Simulation summary

When Sn substituting for Ga (site 1 of 5) in Ga5AlP6 (space group P3m1) (20% Sn) is calculated with r²SCAN (remark: doubtful: the moment doesn't fit the electron count, so bands are partly filled on this k-mesh), the total magnetization of the cell is 0.697 Bohr magnetons and the highest spin magnetic moment among all atomic sites is 0.119 Bohr magnetons.
When a neutral missing Se atom (site 5 of 6) in monoclinic Hf₃Se₆Te₂Zr (space group No. 6) (periodic cell with 24 atoms) is calculated with PBE+D3(BJ) (remark: doubtful: the moment doesn't fit the electron count, so bands are partly filled on this k-mesh), the total magnetization of the cell is 1.046 Bohr magnetons and the highest spin magnetic moment among all atomic sites is 0.163 Bohr magnetons.
When a neutral missing Ge atom in a sheet of C₂GeSn (periodic cell with 32 atoms) is calculated with GGA-PBEsol (remark: doubtful), the total magnetization of the cell is 4 Bohr magnetons.
We ran LDA on a neutral missing Mg atom (next to 4 Te) in monoclinic Hg₃Mg₂STe₄ (space group No. 8) (periodic cell with 30 atoms) and found that its total magnetization of the cell is 0.001 Bohr magnetons and its highest spin magnetic moment among all atomic sites is 0.000 Bohr magnetons.
When substitutional Si on the P site in c-BP (1 in every 27 substituted) is calculated with GGA-PBEsol (remark: doubtful), the total magnetization of the cell is 0.000 Bohr magnetons and the highest spin magnetic moment among all atomic sites is 0.000 Bohr magnetons.
We ran r²SCAN on Fe substituting for Ga in GaAlAsSb (space group Pmm2) (25% Fe) (remark: doubtful: the moment doesn't fit the electron count, so bands are partly filled on this k-mesh) and found that its total magnetization of the cell is 3.75 Bohr magnetons and its highest spin magnetic moment among all atomic sites is 3.318 Bohr magnetons.
We ran GGA-PBE on substitutional P on the Te site in rhombohedral BiKTe₂ (space group No. 166) (1-in-14 doping, with -0.8% equibiaxial strain parallel to (0001)) (remark: doubtful) and found that its total magnetization of the cell is 0.964 Bohr magnetons.
When substitutional Br on the S site in orthorhombic CrCs₂S₂ (space group No. 72) (25% Br substitution) is calculated with LDA, the total magnetization of the cell is 8.996 Bohr magnetons and the highest spin magnetic moment among all atomic sites is 3.771 Bohr magnetons.
We ran GGA-PBEsol on substitutional Hg on the Al site in tetragonal AlLaO₃ (space group No. 140) (1 in every 8 substituted) and found that its total magnetization of the cell is 1 Bohr magnetons and its highest spin magnetic moment among all atomic sites is 0.239 Bohr magnetons.
We ran GGA-PBE on substitutional Sb on the Mg site in rutile F₂Mg (1-in-8 doping, with +1.5% equibiaxial strain parallel to (001)) and found that its total magnetization of the cell is 1 Bohr magnetons and its highest spin magnetic moment among all atomic sites is 0.361 Bohr magnetons.
When substitutional P on the S site (site 3 of 3) in trigonal S₃SeSn₂ (space group No. 156) (1 in every 12 substituted) is calculated with PBE+D3 (remark: doubtful: the moment doesn't fit the electron count, so bands are partly filled on this k-mesh), the total magnetization of the cell is 0.876 Bohr magnetons and the highest spin magnetic moment among all atomic sites is 0.180 Bohr magnetons.
We ran r²SCAN on substitutional In on the Ge site in tetragonal C₂GeSi (space group No. 115) (1 in every 8 substituted) (remark: doubtful) and found that its total magnetization of the cell is 0.374 Bohr magnetons and its highest spin magnetic moment among all atomic sites is 0.031 Bohr magnetons.